DFT results

Compound; Space group; System; Method; Remark; Result
Pb2AuI7; P-1; (100) surface, 17.3 Å film; PBEsol+D3(BJ); -; computed band-gap energy 0.81 eV
CaZrAs2O8; No. 12; -; r2SCAN; -; computed band-gap energy 3.64 eV
Sc2Pd2Sn; No. 127; (100) facet, thickness t = 7.5 Å; rev-vdW-DF2; doubtful: it includes the strain energy of another functional's geometry; γ_surf 1.54 J m-2
La9Co2Sn3; No. 164; -; r2SCAN; -; "unit-cell edge length a 7.383 Å; unit-cell edge length c 9.052 Å"
FeCoPt; I4mm; (100) surface, 4.0 Å film; PBEsol; -; "mean distance to the closest neighbouring atom 2.381 Å; film thickness (nucleus to nucleus) 3.151 Å; minimum nearest-neighbour distance 2.194 Å"
ScBiO4; Cmmm; -; HSE06; -; computed band-gap energy 1.93 eV
RhPt2Cu5; No. 139; -; HISS; -; N(E) within ~0.4 eV of EF 0.487 states/eV per atom
ScSb3Se4S2; No. 6; -; LDA; -; hole effective mass (harmonic mean over directions) 0.471 m_0
Ag2GaAl4; No. 166; lead-on-silver substitution (Pb(Ag)), 1 out of 8; LDA; doubtful: it includes the strain energy of another functional's geometry; energy of substitution 1.56 eV
GaAl5PAs5; No. 146; -; DD-RSH-CAM; -; "computed largest spacing between adjacent energy levels near the Fermi level 2.355 eV; computed electronic gap between occupied and empty levels 2.355 eV"
Mn2Co3Ge; No. 65; -; r2SCAN; -; formation energy per atom -0.22 eV/atom
Al3PAs2; No. 36; (100) facet, thickness t = 11.9 Å; LDA; -; valence band maximum below the vacuum level 5.57 eV
Ti2Mo2Ru; No. 139; -; HSE06; -; N(E) within ~0.4 eV of EF 0.429 states/eV per atom
inverse Heusler Mn2FeGa; No. 216; (110) facet, thickness t = 4.0 Å; HISS; doubtful: it includes the strain energy of another functional's geometry; γ_surf 0.51 J m-2
AgZn2AlS4; No. 121; mercury-on-aluminum substitution (Hg(Al)), 1 out of 4; r²SCAN-L; doubtful; "net spin magnetization integrated over the cell 0.333 μ_B; maximum site-projected spin moment 0.042 μ_B"
Ru6Pt; No. 12; -; HSE06; -; N(E) within ~0.4 eV of EF 0.789 states/eV per atom